DFT results

Calculations on Pb_{Pt} in fcc Pt (1 of 27 replaced) with r2SCAN yield a density of states N(E) averaged over approximately EF ± 0.4 eV of 1.316 states/eV per atom.
Calculations on a neutral Ir vacancy (site 1 of 3) in YIr3 (space group C2/m) (36-atom cell) with PBEsol yield a density of states N(E) averaged over approximately EF ± 0.4 eV of 0.855 states/eV per atom.
With OFR2, we obtain for Pd_{Pt} in MgTiIrPt (space group I-4m2, no. 119) (1 of 8 replaced) (remark: doubtful: the average over energy may be far from the value at the Fermi level itself, and can even change the other way) a density of states N(E) averaged over approximately EF ± 0.4 eV of 0.370 states/eV per atom.
Calculations on V_{Ti} (q = 0) in TiTaIr2 (space group P4/mmm, no. 123) (32-atom simulation cell) with r2SCAN-L yield a density of states N(E) averaged over approximately EF ± 0.4 eV of 0.574 states/eV per atom.
With mBEEF, we obtain for Mg3InO (space group Pm-3m, no. 221) a density of states N(E) averaged over approximately EF ± 0.4 eV of 0.300 states/eV per atom.
With LDA, we obtain for Cs_{Ba} in BaAg3In4 (space group P4/mmm, no. 123) (1 of 4 replaced) a density of states N(E) averaged over approximately EF ± 0.4 eV of 0.440 states/eV per atom.
With r2SCAN, we obtain for CrPdAg2 (space group P4/mmm, no. 123) a density of states N(E) averaged over approximately EF ± 0.4 eV of 0.464 states/eV per atom, a spin polarisation in the vicinity of the Fermi level of 60.73 %, a G_VRH of 43.46 GPa, an aggregate Young's modulus Y (VRH) of 116.2 GPa, a C11 of 149.6 GPa and a C12 of 107.0 GPa.
With r2SCAN+rVV10, we obtain for a neutral Ne interstitial in Sn3Te4 (space group R-3m) (28-atom cell) (remark: doubtful) a density of states N(E) averaged over approximately EF ± 0.4 eV of 0.474 states/eV per atom.
With optB88-vdW, we obtain for Rh_{Ir} (q = 0) in Mg3Ir2RhSn3 (space group P-62m, no. 189) (27-atom simulation cell) a density of states N(E) averaged over approximately EF ± 0.4 eV of 0.443 states/eV per atom.
Calculations on Si substituting for Co in Co2B (space group I4/mcm) (25% Si) with r2SCAN yield a density of states N(E) averaged over approximately EF ± 0.4 eV of 0.527 states/eV per atom, a spin polarisation in the vicinity of the Fermi level of -29.84 %, a total spin moment per cell of 1.51 μ_B and a maximum site-projected spin moment of 0.729 μ_B.
With TM, we obtain for Ta_{Ti} in TiWCoPt (space group Pmmm, no. 47) (1 of 8 replaced) a density of states N(E) averaged over approximately EF ± 0.4 eV of 0.840 states/eV per atom.
Calculations on a neutral As vacancy (site 1 of 2) in Y4BiAs2Se (space group P2/m) (32-atom cell) with HSE06 yield a density of states N(E) averaged over approximately EF ± 0.4 eV of 0.271 states/eV per atom.
With HSE06, we obtain for a neutral Ag vacancy in CaPd2Ag4 (space group I4/mmm) (28-atom cell) a density of states N(E) averaged over approximately EF ± 0.4 eV of 0.258 states/eV per atom.
With PBEsol, we obtain for Li_{Mg} (13-fold site) in Mg4CuIn (space group C2/c, no. 15) (1 of 16 replaced) a density of states N(E) averaged over approximately EF ± 0.4 eV of 0.362 states/eV per atom.
Calculations on O substituting for N in Mn3N2 (space group P4/mmm) (1 in 16) with r2SCAN yield a density of states N(E) averaged over approximately EF ± 0.4 eV of 0.315 states/eV per atom, a spin polarisation in the vicinity of the Fermi level of -0.18 %, a total spin moment per cell of 0.177 μ_B and a maximum site-projected spin moment of 3.681 μ_B.
With PBEsol, we obtain for a neutral Ti vacancy in Ba2Ti2O5 (space group P4/mmm) (36-atom cell) a density of states N(E) averaged over approximately EF ± 0.4 eV of 0.312 states/eV per atom.
With HSE12s, we obtain for V_{Ta} (q = 0) (site 2 of 2) in Ta3PbS6 (space group P6_3/mcm, no. 193) (40-atom simulation cell) a density of states N(E) averaged over approximately EF ± 0.4 eV of 0.268 states/eV per atom.
With v2-sregTM, we obtain for Au_{Zn} (site 4 of 5) in Ba2Zn7Al (space group P-4m2, no. 115) (doped with 7.14% gold) a density of states N(E) averaged over approximately EF ± 0.4 eV of 0.601 states/eV per atom.
Calculations on Nb2PtSi2 (space group P4/mbm, no. 127) with LDA yield a density of states N(E) averaged over approximately EF ± 0.4 eV of 0.562 states/eV per atom.
Calculations on a neutral Mg-on-Al antisite in MgAg6Al (space group P4/mmm) (32-atom cell) with HSEsol yield a density of states N(E) averaged over approximately EF ± 0.4 eV of 0.244 states/eV per atom.
With OFR2, we obtain for ZrTiWSi2 (space group Cmmm, no. 65) a density of states N(E) averaged over approximately EF ± 0.4 eV of 0.415 states/eV per atom and an excess enthalpy over a mechanical mixture of P4/mbm Ti2WSi2 and P4/mbm Zr2WSi2 of 24.48 meV/atom.
Calculations on TiW3N4 (space group Imm2, no. 44) with PBEsol yield a density of states N(E) averaged over approximately EF ± 0.4 eV of 0.382 states/eV per atom.
With BLYP, we obtain for Bi_{Ru} in marcasite-type RuN2 (1 of 8 replaced) a density of states N(E) averaged over approximately EF ± 0.4 eV of 0.431 states/eV per atom.
With r2SCAN-L, we obtain for Zr2NiAu3Al2 (space group P3m1, no. 156) a density of states N(E) averaged over approximately EF ± 0.4 eV of 0.495 states/eV per atom.
Calculations on N_{S} (site 6 of 8) in Mo2VReS8 (space group Cm, no. 8) (1 of 16 replaced) with HISS yield a density of states N(E) averaged over approximately EF ± 0.4 eV of 0.198 states/eV per atom.
Calculations on LiMoOsAl (space group F-43m) with HSE06 yield a density of states N(E) averaged over approximately EF ± 0.4 eV of 0.098 states/eV per atom.
With PBEsol, we obtain for H_{i} (q = 0) in BaPtAl6 (space group P4/mmm, no. 123) (32-atom simulation cell) a density of states N(E) averaged over approximately EF ± 0.4 eV of 0.297 states/eV per atom.
Calculations on ZrAuGe2 (space group P4/mmm, no. 123) with PBEsol yield a density of states N(E) averaged over approximately EF ± 0.4 eV of 0.442 states/eV per atom.
With r2SCAN, we obtain for Sr3Au2Pb4 (space group C2/m, no. 12) a density of states N(E) averaged over approximately EF ± 0.4 eV of 0.372 states/eV per atom, a G_VRH of 18.89 GPa, an aggregate Young's modulus Y (VRH) of 49.21 GPa, a maximum zone-centre phonon frequency ω_max of the modelled cell of 125.2 1/cm, a ν (Hill average) of 0.302 and a polycrystalline longitudinal elastic wave velocity vl of 2.731 km s⁻¹.
Calculations on Hf_{Nb} (q = 0) (site 1 of 3) in HfNb5C4 (space group P-1, no. 2) (30-atom simulation cell) with r2SCAN yield a density of states N(E) averaged over approximately EF ± 0.4 eV of 0.416 states/eV per atom.
With PBEsol, we obtain for a neutral B interstitial in Mg3Zn8Ga (space group Cm) (36-atom cell) a density of states N(E) averaged over approximately EF ± 0.4 eV of 0.281 states/eV per atom.
Calculations on V_{Au} (q = 0) (site 2 of 3) in Au6Si (space group P4/mmm, no. 123) (28-atom simulation cell) with PBEsol yield a density of states N(E) averaged over approximately EF ± 0.4 eV of 0.327 states/eV per atom.